Calculated properties

[MS-PBEl] V5W3 (space group Cmmm), fixed Ta5W3 cell: electronic DOS in a window of about ±0.2 eV centered on the Fermi energy = 1.477 states/eV per atom
[OFR2] Ti2HfC (space group P63/mmc): electronic DOS in a window of about ±0.2 eV centered on the Fermi energy = 0.639 states/eV per atom
[DFT-r2SCAN] FeCoAl2 (space group Fm-3m), under 15 GPa: electronic DOS in a window of about ±0.2 eV centered on the Fermi energy = 0.644 states/eV per atom, average vF = 3.783 10⁵ m/s, isotropic shear modulus μ (Hill approximation) = 169.5 GPa, Hill Young's modulus EH = 417.8 GPa, C11 = 447.6 GPa, C12 = 167.0 GPa
[WC] B3AlP2Sb2 (space group P3m1): electronic DOS in a window of about ±0.2 eV centered on the Fermi energy = 0.194 states/eV per atom
[DFT-PBEsol] AgAl7 (space group P4/mmm) (remark: doubtful): electronic DOS in a window of about ±0.2 eV centered on the Fermi energy = 0.379 states/eV per atom
[DFT-r2SCAN] Pb7Sn3 (space group C2/m), +2% biaxial (001) strain at constant perpendicular cell length: electronic DOS in a window of about ±0.2 eV centered on the Fermi energy = 0.494 states/eV per atom, mean biaxial stress (tension positive) = 1.922 GPa
[MS2] Ba2Zn2Al (space group Immm), fixed Sr2Zn2Al cell: electronic DOS in a window of about ±0.2 eV centered on the Fermi energy = 0.687 states/eV per atom
[HISS] Mg4LaZn3 (space group P4/mmm): electronic DOS in a window of about ±0.2 eV centered on the Fermi energy = 0.541 states/eV per atom
[r2SCAN-L] CuSnS3 (space group R-3): electronic DOS in a window of about ±0.2 eV centered on the Fermi energy = 0.701 states/eV per atom
[mBEEF] delta′-NbN (space group P63/mmc): electronic DOS in a window of about ±0.2 eV centered on the Fermi energy = 0.187 states/eV per atom, average vF = 4.651 10⁵ m/s
[r2SCAN+SOC] RuCuIr2 (space group Fm-3m): electronic DOS in a window of about ±0.2 eV centered on the Fermi energy = 0.688 states/eV per atom, largest local spin magnetic moment μ_spin = 1.736 Bohr magnetons, maximum absolute local orbital moment = 0.113 Bohr magnetons
[DFT (LDA)] NbN2F4 (space group P-1): electronic DOS in a window of about ±0.2 eV centered on the Fermi energy = 0.586 states/eV per atom
[DFT (LDA)] Ge3C (space group R-3m): electronic DOS in a window of about ±0.2 eV centered on the Fermi energy = 0.093 states/eV per atom
[HSE12s] W2Ga (space group I4/mcm): electronic DOS in a window of about ±0.2 eV centered on the Fermi energy = 0.453 states/eV per atom
[MS-PBEl] In4PSb3 (space group R3m): electronic DOS in a window of about ±0.2 eV centered on the Fermi energy = 0.043 states/eV per atom
[DFT-HSE06] Sc3Te2Se (space group P-3m1): electronic DOS in a window of about ±0.2 eV centered on the Fermi energy = 0.617 states/eV per atom, isotropic shear modulus μ (Hill approximation) = 35.62 GPa, Hill Young's modulus EH = 91.97 GPa, C11 = 119.5 GPa, C12 = 42.66 GPa, C13 = 57.56 GPa